Computed values

compound  symmetry  case  functional  remark  result
Co2Rb5O4  P-1, triclinic  substitutional Ir on the Co site (3-fold site), 1 in 8  GAM  -  net spin magnetic moment per cell 18 Bohr magnetons; largest local magnetic moment (spin contribution) 2.315 Bohr magnetons
(110) Ni2Ru2Mo surface  I4mm, tetragonal  3.7 Å film  DFT-PBEsol  -  surface energy σ 2.81 J m-2
Sr8Sb5Te  I-4, tetragonal  substitutional Ba on the Sr site (site 1 of 2), 1 in 16  PET-OMat-S (machine-learned potential)  -  ΔE_sub 0.06 eV
PtTe5  P2/m, monoclinic  -  DFT (r2SCAN)  -  density of states N(E) averaged over approximately EF ± 0.4 eV 0.277 states/eV per atom
InCaCsBr6  P312, trigonal  -  DFT-PBEsol  -  elastic constant C33 12.19 GPa; elastic constant C44 5.02 GPa; νH 0.346; polycrystalline longitudinal elastic wave velocity vl 2.220 km s⁻¹; S-wave velocity of the polycrystalline material 1.078 km s⁻¹; Debye temperature (elastic) 105.6 K
Mg5SrSe5S  Cm, monoclinic  -  ωB97X  doubtful: it includes the strain energy of another functional's geometry  mixing enthalpy with respect to C2/m SrMg5Se6 and C2/m SrMg5S6 7.717 meV per atom
Fe3Ge  Fm-3m, cubic  substitutional Sn on the Ge site, 1 in 8  PBEsol+DMFT  -  largest paramagnetic-state d-shell local moment at long times 2.421 Bohr magnetons; largest instantaneous d-shell magnetic moment 2.657 Bohr magnetons
pyrochlore Sn2Lu2O7  -  substitutional Sr on the Lu site, 1 in 8  hybrid DFT (HSE06)  doubtful: the moment doesn't fit the electron count, so bands are partly filled on this k-mesh  computed widest gap in the density of states around EF 4.241 eV; computed energy gap between occupied and unoccupied states 0.000 eV; net spin magnetic moment per cell 0.751 Bohr magnetons; largest local magnetic moment (spin contribution) 0.085 Bohr magnetons
ordered Cd0.6Hg0.4Se  Cm, monoclinic  substitutional P on the Se site (site 3 of 5), 1 in 15  DFT (LDA)  doubtful: it includes the strain energy of another functional's geometry  ΔE_sub 1.81 eV
(001) wolframite-type WFeO4 surface  -  7.4 Å film  DFT (r2SCAN)  -  largest local magnetic moment (spin contribution) 3.530 Bohr magnetons
Sn4Rh3  R-3m, rhombohedral  -  vdW-DF-C09  doubtful: it includes the strain energy of another functional's geometry  heat of formation -0.33 eV/atom
(100) Cu2Co5 surface  Immm, orthorhombic  4.9 Å film  DFT (r2SCAN)  -  average nearest-neighbor distance ⟨dNN⟩ 2.357 Å; distance between the top and bottom atomic planes of the slab 3.820 Å; shortest nearest-neighbor distance 2.321 Å